Computed values

## Ni-In-Sn compound Ni$_5$In$_2$Sn [Cmmm]
r2SCAN meta-GGA results
ΔH$_{mix}$ relative to Ni$_5$In$_3$ (Cmmm) and Ni$_5$Sn$_3$ (Cmmm): -8.237 meV per atom